Si3N4 (P6_3/m, #176), β-Si3N4 structure, uniaxial compression along [0001], all other stress components relaxed by DFT-r2SCAN (remark: past the peak, where the crystal may have given way; past the first instability in r2SCAN) -> transverse strain ε_⊥ orthogonal to [2-1-10] and the load under an applied compressive strain of 26% 5.8 %
InAs (indium arsenide) (F-43m, #216), under uniaxial tension along [100], all other stress components relaxed by DFT-r2SCAN -> lateral strain normal to both the tensile axis and [010] at 15% elongation -4.2 %, lateral strain normal to both the tensile axis and [010] at 17.5% elongation -4.7 %, lateral strain normal to both the tensile axis and [010] at 20% elongation -5.1 %, lateral strain normal to both the tensile axis and [010] at 22.5% elongation -5.6 %, lateral strain normal to both the tensile axis and [010] at 25% elongation -6.0 %, lateral strain normal to both the tensile axis and [010] at 27.5% elongation -6.5 %
AlN (aluminum nitride) (P6_3mc, #186), ordered substitutional alloy with Ca occupying 1/8 of the Al sites, wurtzite structure, neutral Al7CaN8 cell of symmetry Cm, in tension along [0001], other stresses relaxed by DFT-r2SCAN (remark: the cell distorts with no load, and only one orientation of that was followed) -> transverse strain along [-12-10] at 12.2% tensile strain -1.8 %, transverse strain along [-12-10] at 12.5% tensile strain -1.8 %, transverse strain along [-12-10] at 12.8% tensile strain -1.8 %
Si (Fd-3m), ordered alloy with Zn on 1 of 16 Si sites, neutral Si15Zn cell of symmetry F-43m, in tension along [111], other stresses relaxed by DFT-r2SCAN -> transverse strain along [1-10] at 1% tensile strain -0.2 %, transverse strain along [1-10] at 2.5% tensile strain -0.7 %, transverse strain along [1-10] at 5% tensile strain -1.3 %, transverse strain along [1-10] at 7.5% tensile strain -1.8 %, transverse strain along [1-10] at 10% tensile strain -2.2 %, transverse strain along [1-10] at 12.5% tensile strain -2.4 %
W (Im-3m), in compression along [111], other stresses relaxed by DFT-r2SCAN (remark: past the first instability in r2SCAN) -> [1-10] lateral strain at a longitudinal compressive strain of 18% 5.6 %, [1-10] lateral strain at a longitudinal compressive strain of 20% 6.5 %, [1-10] lateral strain at a longitudinal compressive strain of 22% 7.8 %, [1-10] lateral strain at a longitudinal compressive strain of 24% 8.7 %, [1-10] lateral strain at a longitudinal compressive strain of 26% 9.7 %, [1-10] lateral strain at a longitudinal compressive strain of 28% 10.9 %
Ga2O3 (C2/m), β-gallia-type structure, axes b < c < a, β = 104°, in tension along [101], other stresses relaxed by DFT-r2SCAN -> lateral strain normal to both the tensile axis and [010] at 1% elongation -0.4 %, lateral strain normal to both the tensile axis and [010] at 2.5% elongation -1.0 %, lateral strain normal to both the tensile axis and [010] at 5% elongation -2.0 %, lateral strain normal to both the tensile axis and [010] at 7.5% elongation -2.8 %, lateral strain normal to both the tensile axis and [010] at 8.8% elongation -3.1 %, lateral strain normal to both the tensile axis and [010] at 10% elongation -3.4 %
GaN (gallium nitride) (P6_3mc, #186), WZ structure, constant hydrostatic P = 4 GPa, tension ∥ [2-1-10], other σ_ij relaxed, σ and ε referenced to the hydrostatic state at P by DFT-r2SCAN -> transverse strain along [0001] at 1% tensile strain -0.2 %, transverse strain along [0001] at 2.5% tensile strain -0.5 %, transverse strain along [0001] at 5% tensile strain -0.9 %, transverse strain along [0001] at 7.5% tensile strain -1.4 %, transverse strain along [0001] at 10% tensile strain -1.9 %, transverse strain along [0001] at 12.5% tensile strain -2.3 %
Ta (Im-3m, #229), [111] tensile test at a constant confining pressure of 4 GPa, other stresses relaxed, stress and strain measured from the hydrostatically compressed state by DFT-r2SCAN -> transverse strain along [1-10] at 1% tensile strain -0.3 %, transverse strain along [1-10] at 2.5% tensile strain -0.8 %, transverse strain along [1-10] at 5% tensile strain -1.6 %, transverse strain along [1-10] at 7.5% tensile strain -2.4 %, transverse strain along [1-10] at 8.8% tensile strain -2.9 %
Ge (Fd-3m, #227), ordered substitutional alloy with Sn occupying 1/8 of the Ge sites, charge-neutral Ge7Sn cell with P-43m symmetry, under [111] uniaxial tensile stress, remaining stresses zero by DFT-r2SCAN -> transverse strain along [1-10] at 15% tensile strain -1.4 %, transverse strain along [1-10] at 17.5% tensile strain -1.6 %, transverse strain along [1-10] at 20% tensile strain -1.9 %
MoSi2 (molybdenum silicide) (I4/mmm, #139), C11b crystal, pulled along [100], hydrostatic confining pressure held at 8 GPa, other stresses relaxed, stress and strain exclude the hydrostatic preload by DFT-r2SCAN (remark: past the first instability in r2SCAN) -> lateral strain normal to both the tensile axis and [010] at 15% elongation -1.7 %, lateral strain normal to both the tensile axis and [010] at 16% elongation -1.8 %, lateral strain normal to both the tensile axis and [010] at 17.5% elongation -1.9 %, lateral strain normal to both the tensile axis and [010] at 20% elongation -1.7 %
CoSi2 (Fm-3m), fluorite-type structure, under a constant hydrostatic tension of 2 GPa, in tension along [100], other stresses relaxed, stress and strain counted from the hydrostatic state by DFT-r2SCAN (remark: run without spin, though a magnetic state lies lower at the highest stress) -> lateral strain normal to both the tensile axis and [010] at 1% elongation -0.4 %, lateral strain normal to both the tensile axis and [010] at 2.5% elongation -0.9 %, lateral strain normal to both the tensile axis and [010] at 5% elongation -1.8 %, lateral strain normal to both the tensile axis and [010] at 7.5% elongation -2.6 %, lateral strain normal to both the tensile axis and [010] at 10% elongation -3.4 %, lateral strain normal to both the tensile axis and [010] at 12.5% elongation -4.2 %
Al2O3 (aluminum oxide) (R-3c, #167), corundum-type, [2-1-10] tensile loading, remaining stresses kept at zero by DFT-r2SCAN (remark: past the first instability in r2SCAN) -> transverse strain along [01-10] at 15% tensile strain -2.9 %, transverse strain along [01-10] at 17.5% tensile strain -3.1 %, transverse strain along [01-10] at 20% tensile strain -3.4 %
Ir (Fm-3m, #225), [111] compression with full transverse and shear relaxation by DFT-r2SCAN (remark: past the first instability in r2SCAN) -> transverse strain ε_⊥ orthogonal to [1-10] and the load under an applied compressive strain of 10% 3.3 %, transverse strain ε_⊥ orthogonal to [1-10] and the load under an applied compressive strain of 12% 4.5 %, transverse strain ε_⊥ orthogonal to [1-10] and the load under an applied compressive strain of 14% 6.2 %, transverse strain ε_⊥ orthogonal to [1-10] and the load under an applied compressive strain of 14.5% 6.7 %, transverse strain ε_⊥ orthogonal to [1-10] and the load under an applied compressive strain of 16% 8.3 %, transverse strain ε_⊥ orthogonal to [1-10] and the load under an applied compressive strain of 18% 14.1 %
C (P6_3/mmc, #194), graphitic phase, under uniaxial tensile stress along [2-1-10] by r2SCAN+rVV10 -> lateral strain normal to both the tensile axis and [0001] at 1% elongation -0.2 %, lateral strain normal to both the tensile axis and [0001] at 2.5% elongation -0.4 %, lateral strain normal to both the tensile axis and [0001] at 5% elongation -0.8 %, lateral strain normal to both the tensile axis and [0001] at 7.5% elongation -1.1 %, lateral strain normal to both the tensile axis and [0001] at 10% elongation -1.5 %, lateral strain normal to both the tensile axis and [0001] at 12.5% elongation -1.7 %
InP (F-43m), under a constant hydrostatic pressure of 4 GPa, in tension along [111], other stresses relaxed, stress and strain counted from the hydrostatic state by DFT-r2SCAN (remark: past the first instability in r2SCAN) -> lateral strain normal to both the tensile axis and [1-10] at 17.5% elongation -3.1 %, lateral strain normal to both the tensile axis and [1-10] at 20% elongation -3.1 %, lateral strain normal to both the tensile axis and [1-10] at 22.5% elongation -3.0 %
Mo (Im-3m, #229), under uniaxial tension along [221], all other stress components relaxed by DFT-r2SCAN (remark: past the first instability in r2SCAN) -> transverse strain along [1-10] at 22.5% tensile strain -4.8 %, transverse strain along [1-10] at 25% tensile strain -5.1 %, transverse strain along [1-10] at 27.5% tensile strain -5.5 %
Al (Fm-3m, #225), under uniaxial tension along [111], all other stress components relaxed by DFT-r2SCAN (remark: past the first instability in r2SCAN) -> lateral strain normal to both the tensile axis and [1-10] at 17.5% elongation -2.7 %, lateral strain normal to both the tensile axis and [1-10] at 20% elongation -2.9 %, lateral strain normal to both the tensile axis and [1-10] at 22.5% elongation -3.1 %, lateral strain normal to both the tensile axis and [1-10] at 25% elongation -3.3 %, lateral strain normal to both the tensile axis and [1-10] at 27.5% elongation -3.4 %, lateral strain normal to both the tensile axis and [1-10] at 30% elongation -3.5 %
HfO2 (hafnium oxide) (P2_1/c, #14), baddeleyite cell with a < b < c and β = 100°, tensile strain along [100] under uniaxial-stress conditions by DFT-r2SCAN -> lateral strain normal to both the tensile axis and [010] at 1% elongation -0.1 %, lateral strain normal to both the tensile axis and [010] at 2.5% elongation -0.3 %, lateral strain normal to both the tensile axis and [010] at 5% elongation -0.8 %, lateral strain normal to both the tensile axis and [010] at 7.5% elongation -1.4 %, lateral strain normal to both the tensile axis and [010] at 8.8% elongation -1.7 %, lateral strain normal to both the tensile axis and [010] at 10% elongation -2.1 %
Cu (Fm-3m, #225), [100] tensile test at a constant confining pressure of 4 GPa, other stresses relaxed, stress and strain measured from the hydrostatically compressed state by DFT-r2SCAN (remark: past the first instability in r2SCAN) -> lateral strain normal to both the tensile axis and [010] at 40% elongation -6.8 %, lateral strain normal to both the tensile axis and [010] at 42.5% elongation -6.9 %, lateral strain normal to both the tensile axis and [010] at 45% elongation -7.0 %
TiN (titanium nitride) (Fm-3m, #225), [111] tensile test at a constant confining pressure of 8 GPa, other stresses relaxed, stress and strain measured from the hydrostatically compressed state by DFT-r2SCAN (remark: past the first instability in r2SCAN) -> transverse strain along [1-10] at 35% tensile strain -4.6 %, transverse strain along [1-10] at 37.5% tensile strain -4.7 %, transverse strain along [1-10] at 40% tensile strain -4.8 %, transverse strain along [1-10] at 42.5% tensile strain -5.1 %, transverse strain along [1-10] at 45% tensile strain -5.4 %, transverse strain along [1-10] at 47.5% tensile strain -6.0 %
Al-Sc compound Al3Sc (Pm-3m, #221), Cu3Au-type (L1_2), tensile loading in the [110] direction, zero transverse and shear stresses by DFT-r2SCAN -> transverse strain along [001] at 15% tensile strain -4.4 %, transverse strain along [001] at 17.5% tensile strain -5.4 %, transverse strain along [001] at 20% tensile strain -6.6 %, transverse strain along [001] at 22.5% tensile strain -11.7 %
Co (P63/mmc), in compression along [0001], other stresses relaxed by DFT-PBEsol -> transverse strain ε_⊥ orthogonal to [2-1-10] and the load under an applied compressive strain of 12% 4.2 %, transverse strain ε_⊥ orthogonal to [2-1-10] and the load under an applied compressive strain of 14% 5.4 %, transverse strain ε_⊥ orthogonal to [2-1-10] and the load under an applied compressive strain of 16% 7.1 %, transverse strain ε_⊥ orthogonal to [2-1-10] and the load under an applied compressive strain of 17% 8.1 %, transverse strain ε_⊥ orthogonal to [2-1-10] and the load under an applied compressive strain of 18% 9.4 %
TaN (tantalum nitride) (P-6m2, #187), WC structure, under uniaxial tensile stress along [0001] by DFT-r2SCAN (remark: past the first instability in r2SCAN) -> transverse strain along [2-1-10] at 17.5% tensile strain -1.7 %, transverse strain along [2-1-10] at 20% tensile strain -1.8 %, transverse strain along [2-1-10] at 22.5% tensile strain -1.8 %, transverse strain along [2-1-10] at 25% tensile strain -1.8 %, transverse strain along [2-1-10] at 27.5% tensile strain -1.8 %, transverse strain along [2-1-10] at 30% tensile strain -1.8 %
CaF2 (calcium fluoride) (Fm-3m, #225), fluorite lattice, pulled along [100], free to deform laterally and in shear by DFT-r2SCAN (remark: past the first instability in r2SCAN) -> transverse strain along [010] at 57.5% tensile strain 2.2 %, transverse strain along [010] at 60% tensile strain 2.9 %